DFT results

Formula & System & Theory & Remark & Result \\
\hline
bare Ru(0001) slab & reaction Ru(dmpd)2 → C14H21Ru* + H* (by C-H scission; Ru(dmpd)2 = bis(2,4-dimethylpentadienyl)ruthenium) at a full inhibitor layer of aniline (bound by aniline → C6H6N* + ½ H2; 1.9 per nm²), 1.57 nm² of surface per supercell & r2SCAN+rVV10 & not checked against measurements & transition-state energy (relative to the separated reactants) 0.02 eV; activation barrier (from the adsorbed state) 1.14 eV; shift of the transition-state energy by the inhibitor (inhibited less uninhibited surface, each at its best site) 3.67 eV; reaction energy (from the separated reactants to the adsorbed products) -0.87 eV \\
hydroxylated monoclinic ZrO2(-111), with 4.5 bridging OH per nm² & reaction O-H* + MoCl5 → O-MoCl4* + HCl, 1.33 nm² cell & optB88-vdW//r2SCAN+rVV10 & r2SCAN+rVV10 missed its lab check on barriers; a lower path may exist & transition-state energy (relative to the separated reactants) -1.88 eV \\
a-Si$_3$N$_4$ with 4.3 NH$_2$/nm² and 4.3 NH/nm² & reaction [C4H10O3Si]H* + MoO2Cl2 → [C4H10O3Si]MoO2Cl* + HCl at a full inhibitor layer of butyltrihydroxysilane (bound by Si(nBu)(OH)3 + NH2* → SiC4H11O3* + NH3; 3.4 per nm²), less one molecule per cell,, 1.16 nm² of surface per supercell & HSE06-D3(BJ)//r2SCAN+rVV10 & not checked against measurements; its edge-sharing tetrahedra may be unusually reactive; one patch of a glass that a learned potential made; the reference layer relaxed to a lower form; the slab has a lower form & transition-state energy (relative to the separated reactants) -0.23 eV; activation barrier (from the adsorbed state) 1.15 eV; reaction energy (from the separated reactants to the adsorbed products) -0.45 eV; reaction energy (from the separated reactants to the separated products) -0.40 eV \\
amorphous Ta2O5 with 4.7 OH per nm² & reaction O-H* + MoO2Cl2 → O-MoO2Cl* + HCl at a full inhibitor layer of acetic acid (bound by AcOH + OH* → C2H3O2* + H2O; 3.9 per nm²), less one molecule per cell,, 1.27 nm² cell & rev-vdW-DF2//r2SCAN+rVV10 & not checked against measurements; from a constrained structure, not a true saddle; one patch of a glass that a learned potential made; the slab has a lower form & transition-state energy (relative to the separated reactants) -0.18 eV; activation barrier (from the adsorbed state) 1.28 eV; shift of the transition-state energy by the inhibitor (inhibited less uninhibited surface, each at its best site) 0.96 eV \\
amorphous SiO2 with 4.1 OH per nm² & reaction O-H* + Hf(OtBu)4 → O-Hf(OtBu)3* + tBuOH (Hf(OtBu)4 = tetrakis(tert-butoxo)hafnium) at a full inhibitor layer of butylphosphonic acid (bound by BuPO3H2 + OH* → PC4H10O3* + H2O; 3.4 per nm²), less one molecule per cell,, 1.45 nm² cell & rev-vdW-DF2//r2SCAN+rVV10 & not checked against measurements; from a constrained structure, not a true saddle; one patch of a glass that a learned potential made; the slab has a lower form & transition-state energy (relative to the separated reactants) 1.17 eV; activation barrier (from the adsorbed state) 2.01 eV \\
amorphous HfO2 with 6.7 OH per nm² & reaction [C6H5N]H* + Hf(NEtMe)4 → [C6H5N]Hf(NEtMe)3* + HNEtMe (Hf(NEtMe)4 = tetrakis(ethylmethylamido)hafnium) at a full inhibitor layer of aniline (bound by aniline + OH* → C6H6N* + H2O; 4.2 per nm²), less one molecule per cell,, 1.19 nm² cell & HSE06-D3(BJ)//r2SCAN+rVV10 & not checked against measurements; one patch of a glass that a learned potential made & transition-state energy (relative to the separated reactants) 0.12 eV; reaction energy (from the separated reactants to the adsorbed products) 0.00 eV; reaction energy (from the separated reactants to the separated products) 0.11 eV \\
amorphous GeSe2 & reaction Se-Se + HF → Se-F + H-Se of one molecule with one Se-Se bond, at one 2.31 Å bond picked as typical, with the attacked Se bonded to 1 Se and 1 Ge, and the leaving Se to 1 Se and 1 Ge at an angle of 100° to the bond & r2SCAN on r2SCAN+rVV10 geometries & barely checked against measurements; a learned potential made the glass; probably about 0.2 eV too low, to judge by coupled cluster on molecules; the attacked bond doesn't fully break & transition-state energy (relative to the free gas and the empty glass) 1.91 eV; activation barrier (from the molecule's lowest state beside the bond) 2.21 eV \\
hydrogenated amorphous silicon nitride (SiN:H) with 20% H (modelled as Si44N62H26) & reaction Si-N + H2S → Si-SH + H-N of one molecule with one Si-N bond, at one 1.79 Å bond picked for a low transition state, for a low product and as typical, with the attacked Si bonded to 1 H and 3 N, and the leaving N to 1 H and 2 Si at angles of 109° and 136° to the bond & PBE0-D3(BJ) on r2SCAN+rVV10 geometries & barely checked against measurements; the glass is a bond-switching model; probably about 0.2 eV too low, to judge by coupled cluster on molecules; includes a lasting rearrangement of the glass & transition-state energy (relative to the free gas and the empty glass) 0.01 eV \\
OH-terminated amorphous TiO$_2$ (4.1 OH nm⁻²) & reaction O-[C3H9Si]* + Ti(NMe2)4 → O-Ti(NMe2)3* + [C3H9Si]NMe2 (Ti(NMe2)4 = tetrakis(dimethylamido)titanium) at a full inhibitor layer of (dimethylamino)trimethylsilane (bound by SiMe3(NMe2) + H* → SiC3H9* + C2H7N; 3.4 per nm²), 1.46 nm² of surface per supercell & r2SCAN+rVV10 & not checked against measurements; an unconfirmed saddle; one patch of a glass that a learned potential made & transition-state energy (relative to the separated reactants) 1.48 eV; activation barrier (from the adsorbed state) 2.11 eV \\
hydrogenated amorphous silicon carbide (a-SiC:H, 42 at.% H, Si$_{40}$C$_{44}$H$_{60}$ cell) & reaction Si-CH3 + NH3 → Si-NH2 + CH4 of one molecule with one Si-CH3 bond, at a representative 1.89 Å Si–C bond, with the attacked Si coordinated by 4 C, and the leaving C by 3 H and 1 Si at 104°, 109° and 122° to that bond & PBE0-D3(BJ) on r2SCAN+rVV10 geometries & barely checked against measurements; the glass is a bond-switching model; probably about 0.2 eV too low, to judge by coupled cluster on molecules & transition-state energy (relative to the free gas and the empty glass) 2.40 eV; activation barrier (from the molecule's lowest state beside the bond) 2.76 eV \\
OH-terminated amorphous Al$_2$O$_3$ (7.2 OH nm⁻²) & reaction [CH3O3S]* + Mo(CO)6 → [CH3O3S]Mo(CO)5* + CO at a full inhibitor layer of methanesulfonic acid (bound by MeSO3H + OH* → CH3SO3* + H2O; 3.6 per nm²), 1.11 nm² of surface per supercell & rev-vdW-DF2//r2SCAN+rVV10 & not checked against measurements; one patch of a glass that a learned potential made; the slab has a lower form & transition-state energy (relative to the separated reactants) 1.03 eV; activation barrier (from the adsorbed state) 1.36 eV; reaction energy (from the separated reactants to the adsorbed products) 0.59 eV; reaction energy (from the separated reactants to the separated products) 0.77 eV \\
bare Cu(111) slab & reaction HfCp(NMe2)3 → C11H22HfN3* + H* (by C-H scission; HfCp(NMe2)3 = (cyclopentadienyl)tris(dimethylamido)hafnium) at a full inhibitor layer of iodoethane (bound by EtI → C2H5* + I*; 2.7 per nm²), less one molecule per cell,, 1.48 nm² of surface per supercell & r2SCAN+rVV10 & not checked against measurements & transition-state energy (relative to the separated reactants) -0.43 eV; activation barrier (from the adsorbed state) 0.76 eV; shift of the transition-state energy by the inhibitor (inhibited less uninhibited surface, each at its best site) 0.22 eV \\
amorphous SiOCN with 11% H (modelled as Si40O40N18C10H14) & reaction Si-C + HF → Si-F + H-C of one molecule with one Si-C bond, at one 1.98 Å bond picked for a low transition state, with the attacked Si bonded to 2 O, 1 N and 1 C, and the leaving C to 2 H and 2 Si at angles of 97°, 109° and 140° to the bond & rev-vdW-DF2 on r2SCAN+rVV10 geometries & barely checked against measurements; the glass is a bond-switching model; probably about 0.2 eV too low, to judge by coupled cluster on molecules & transition-state energy (relative to the free gas and the empty glass) 0.72 eV; activation barrier (from the molecule's lowest state beside the bond) 1.26 eV \\
Si$_{27}$C$_{18}$O$_{45}$H$_{54}$ supercell representing low-k OSG (SiCOH) with 2 terminal methyls per 3 Si & reaction Si-O + HF → Si-F + H-O of one molecule with one Si-O bond, scission of a representative 1.63 Å bond, with 3 O and 1 C around the attacked silicon and 2 Si subtending 148° at the leaving oxygen & r2SCAN on r2SCAN+rVV10 geometries & barely checked against measurements; the glass is a bond-switching model; probably about 0.2 eV too low, to judge by coupled cluster on molecules; the highest of 2 saddles & transition-state energy (relative to the free gas and the empty glass) 1.03 eV; activation barrier (from the molecule's lowest state beside the bond) 0.67 eV \\
pristine TiN(100) & reaction MoCp2H2 → MoH2(C5H5)* + C5H5* (MoCp2H2 = bis(cyclopentadienyl)dihydridomolybdenum) at a full inhibitor layer of acetylacetone (enol) (bound by Hacac → C5H7O2* + ½ H2; 3.4 per nm²), 1.78 nm² of surface per supercell & r2SCAN+rVV10 & not checked against measurements; a structure isn't fully relaxed; from a constrained structure, not a true saddle & transition-state energy (relative to the separated reactants) 4.63 eV; activation barrier (from the adsorbed state) 5.19 eV; shift of the transition-state energy by the inhibitor (inhibited less uninhibited surface, each at its best site) 6.70 eV \\
bare Mo(110) & reaction Mo(cht)(CO)3 → Mo(cht)(CO)2* + CO* (Mo(cht)(CO)3 = tricarbonyl(cycloheptatriene)molybdenum) at a full inhibitor layer of butylphosphonic acid (bound by BuPO3H2 → PC4H10O3* + ½ H2; 5.9 per nm²), 1.54 nm² cell & r2SCAN+rVV10 & not checked against measurements; a structure isn't fully relaxed; a surface atom is drawn up, over an unknown barrier; from a constrained structure, not a true saddle & transition-state energy (relative to the separated reactants) 5.69 eV; activation barrier (from the adsorbed state) 6.18 eV; shift of the transition-state energy by the inhibitor (inhibited less uninhibited surface, each at its best site) 11.29 eV \\
phosphosilicate glass with one P to eight Si (modelled as Si32P4O74) & reaction P-O + HCl → P-Cl + H-O of one molecule with one P-O bond, at one 1.6 Å bond picked for a low transition state, with the attacked P bonded to 4 O, and the leaving O to 2 P at an angle of 133° to the bond & r2SCAN+rVV10 & barely checked against measurements; the glass is a bond-switching model; other bonds change too; probably about 0.2 eV too low, to judge by coupled cluster on molecules; the highest of 2 saddles; a higher saddle may lie on the way & transition-state energy (relative to the free gas and the empty glass) 1.19 eV; activation barrier (from the molecule's lowest state beside the bond) 1.52 eV \\
clean silicon (001) surface with a 2×1 reconstruction & reaction H2O(g) → OH* + H* (dissociative adsorption) at neighbouring atoms of two dimers in one row (bare Ge and bare Ge), slab model with a 2.36 nm² lateral cell & r2SCAN+rVV10 & this method missed its lab check on barriers; a state with two lone dangling bonds may have a lower, spin-polarized form & transition-state energy (relative to the separated reactants) 0.11 eV; reverse barrier 1.30 eV \\
ScF3(100) at its fivefold site & ligand transfer F* + BCl3 → Cl* + BFCl2, which hands Cl to a top Sc atom (originally bonded to 5 F), 1.62 nm² cell & ωB97M-V//r2SCAN+rVV10 & r2SCAN+rVV10 missed its lab check on barriers; a higher saddle may lie on the way; a lower path may exist; the saddle covers only a later part of the step & transition-state energy (relative to the separated reactants) -1.04 eV \\
amorphous SiOₓ with x = 1.5 (modelled as Si44O66) & reaction Si-Si + HF → Si-F + H-Si of one molecule with one Si-Si bond, at one 2.32 Å bond picked as typical, with the attacked Si bonded to 3 O and 1 Si, and the leaving Si to 2 O and 2 Si at angles of 97°, 109° and 130° to the bond & rev-vdW-DF2 on r2SCAN+rVV10 geometries & barely checked against measurements; the glass is a bond-switching model; other bonds change too; probably about 0.2 eV too low, to judge by coupled cluster on molecules; the highest of 2 saddles; leaves out any barrier to the bond's final parting; a higher saddle may lie on the way & transition-state energy (relative to the free gas and the empty glass) 1.22 eV; activation barrier (from the molecule's lowest state beside the bond) 1.22 eV \\
hydrogenated amorphous silicon carbonitride (SiCN:H) with 39% H (modelled as Si36N22C28H54) & reaction Si-C + H2 → Si-H + H-C of one molecule with one Si-C bond, at one 1.95 Å bond picked for a low transition state, with the attacked Si bonded to 2 N and 2 C, and the leaving C to 1 H and 3 Si at angles of 85°, 108° and 122° to the bond & rev-vdW-DF2 on r2SCAN+rVV10 geometries & barely checked against measurements; the glass is a bond-switching model; probably about 0.2 eV too low, to judge by coupled cluster on molecules & transition-state energy (relative to the free gas and the empty glass) 1.78 eV; activation barrier (from the molecule's lowest state beside the bond) 1.93 eV \\
bare W(110) slab & reaction [C7H7N]H* + HfCl4 → [C7H7N]HfCl3* + HCl at a full inhibitor layer of p-toluidine (bound by toluidine → C7H8N* + ½ H2; 2.0 per nm²), 1.48 nm² of surface per supercell & optB88-vdW//r2SCAN+rVV10 & not checked against measurements & transition-state energy (relative to the separated reactants) 0.43 eV; activation barrier (from the adsorbed state) 1.74 eV; reaction energy (from the separated reactants to the adsorbed products) 0.30 eV; reaction energy (from the separated reactants to the separated products) 0.65 eV \\
bare Pt(111) & reaction Hf(NMe2)4 → Hf(NMe2)3* + NMe2* (Hf(NMe2)4 = tetrakis(dimethylamido)hafnium) at a full inhibitor layer of 3-hexyne (bound by hexyne → C6H9* + ½ H2; 3.0 per nm²), 1.67 nm² cell & r2SCAN+rVV10 & not checked against measurements; from a constrained structure, not a true saddle & transition-state energy (relative to the separated reactants) 3.72 eV; activation barrier (from the adsorbed state) 4.51 eV; shift of the transition-state energy by the inhibitor (inhibited less uninhibited surface, each at its best site) 7.11 eV \\
native oxide of tungsten, modeled as amorphous WO$_3$ with 4.1 OH per nm² & reaction O-H* + Ru(EtCp)2 → O-Ru(EtCp)* + EtCpH (Ru(EtCp)2 = bis(ethylcyclopentadienyl)ruthenium) at a full inhibitor layer of acetic acid (bound by AcOH + OH* → C2H3O2* + H2O; 3.4 per nm²), 1.46 nm² of surface per supercell & HSE06-D3(BJ)//r2SCAN+rVV10 & not checked against measurements; from a constrained structure, not a true saddle; its electronic state is in doubt; one patch of a glass that a learned potential made & transition-state energy (relative to the separated reactants) 2.57 eV; activation barrier (from the adsorbed state) 3.50 eV; shift of the transition-state energy by the inhibitor (inhibited less uninhibited surface, each at its best site) 2.70 eV \\